Simulation summary

A Hf substitutional on Zr (site 1 of 3) in Zr$_{5}$TiN$_{6}$ (No. 12) (1 in 15) was studied in DFT (r2SCAN) (remark: doubtful), where its substitution energy equals 0.05 eV.
Within MS0, a P substitutional on N (site 2 of 3) in Cr$_{3}$N$_{2}$ (No. 12) (1 in 18) (remark: doubtful: it includes the strain energy of another functional's geometry) is found to have a substitution energy of -4.79 eV.
Within SevenNet-l3i5 (machine-learned potential), Sr substituting for Nb in 1T-NbSe2 (P-3m1) (1 in 9) (remark: doubtful: it includes the strain energy of another functional's geometry) is found to have a substitution energy of 0.26 eV.
A Nb substitutional on Ti in L12 TiPd$_{3}$ (1 in 8) was studied in hybrid DFT (HSE06) (remark: doubtful: it includes the strain energy of another functional's geometry), where its substitution energy equals 1.54 eV.
Within r2SCAN+SOC, a Te substitutional on As (site 1 of 2) in B$_{4}$PAs$_{2}$Sb (No. 8) (1 in 12) (remark: doubtful: it includes the strain energy of another functional's geometry) is found to have a substitution energy of 2.61 eV.
Mo substituting for Sn in rock-salt SnSe (Fm-3m) (1 in 16) was studied in SCAN+rVV10 (remark: doubtful: it includes the strain energy of another functional's geometry), where its substitution energy equals 1.84 eV.
Within optB88-vdW, a Sb substitutional on Te in CuHg$_{2}$GaTe$_{4}$ (No. 121) (1 in 16) (remark: doubtful: it includes the strain energy of another functional's geometry) is found to have a substitution energy of 0.66 eV.
Within DFT (r2SCAN), a Sb substitutional on P (next to 3 Cu and 6 Mn) in La$_{2}$Cu$_{9}$Mn$_{3}$P$_{7}$ (No. 174) (1 in 14) (remark: not the ground state) is found to have a substitution energy of 1.29 eV.
Within DFT (r2SCAN), a Hf substitutional on Y in Y$_{2}$Au$_{3}$Ga$_{4}$Al (No. 21) (1 in 6) is found to have a substitution energy of 1.95 eV.
Within r2SCAN+rVV10, Ni substituting for Si in Fe3Si (Fm-3m) (1 in 8) is found to have a substitution energy of 1.07 eV.
Within rVV10, an I substitutional on Cl in PbCO$_{2}$Cl (No. 12) (1 in 8) (remark: doubtful: it includes the strain energy of another functional's geometry) is found to have a substitution energy of 1.19 eV.
Within optB88-vdW, V substituting for Ti in TiRh4Zn2Al (P4/mmm) (1 in 4) (remark: doubtful: it includes the strain energy of another functional's geometry) is found to have a substitution energy of 1.31 eV.
An In substitutional on Ge (site 2 of 2) in Ge$_{2}$Si$_{3}$C$_{3}$ (No. 6) (1 in 8) was studied in PET-OMAD-S (machine-learned potential), where its substitution energy equals 0.23 eV.
Within DFT-PBEsol, Lu substituting for Y (next to 3 As, 2 Bi and 1 Se) in Y4BiAs2Se (P2/m) (1 in 16) is found to have a substitution energy of 0.33 eV.
Within DFT (r2SCAN), a Si substitutional on Al (site 6 of 6) in PtNiCu$_{2}$Al$_{6}$ (No. 156) (1 in 24) is found to have a substitution energy of 0.94 eV.
A Sn substitutional on Al in ScCu$_{4}$Al (No. 216) (1 in 4) was studied in r2SCAN+D3(BJ)-ATM, where its substitution energy equals 0.23 eV.